First-principles data

| formula | space group | functional | result |
|---|---|---|---|
| β-iron monoboride | - | r2SCAN meta-GGA | NN B–B separation 1.78 Å; nearest-neighbour bond length d(Fe–B) 2.14 Å |
| Pb$_{4}$TiO$_{6}$ | Cc | r2SCAN shifted to the HSE06 gap | refractive index for 589 nm light polarised parallel to the b-axis 2.29; refractive index (589 nm, 30° from c) 2.38; index of refraction at 46° to the a-axis for a wavelength of 589 nm 2.42 |
| ordered Cs$_{0.5}$K$_{0.5}$YbBi | P4mm | HSE06 hybrid DFT | calculated bandgap energy 1.26 eV |
| Ti2Co5SiB2 | P4/mbm | r2SCAN meta-GGA | mean Bader effective charge Q$_{B}$ of Ti 1.48 e; mean Bader effective charge Q$_{B}$ of Co -0.41 e; mean Bader effective charge Q$_{B}$ of Si 0.21 e; mean Bader effective charge Q$_{B}$ of B -0.57 e |
| Zr$_{2}$Ti$_{2}$Zn | C2/c | r2SCAN meta-GGA | single-crystal elastic constant C44 16.7 GPa; single-crystal elastic constant C55 46.5 GPa; single-crystal elastic constant C66 54.8 GPa; single-crystal elastic constant C15 6.4 GPa; single-crystal elastic constant C25 -1.1 GPa; single-crystal elastic constant C35 -9.1 GPa |
| ScGaCr$_{2}$O$_{6}$ | R3 | HSE06 hybrid DFT | calculated bandgap energy 4.33 eV |
| Rb$_{2}$CoF$_{4}$ | I4/mmm | r2SCAN+U shifted to the HSE06 gap | long-wavelength limit of the optical refractive index n$_{∞}$ 1.49; electronic dielectric constant 2.21; refractive index at a wavelength of 589 nm 1.50; long-wavelength refractive-index anisotropy 0.002; Δn(589 nm) 0.002; Abbe no. 83 |
| Cs$_{3}$PaU$_{2}$As$_{6}$ | C2/m | r2SCAN+rVV10 | cell volume per atom 32.6 Å³ per atom |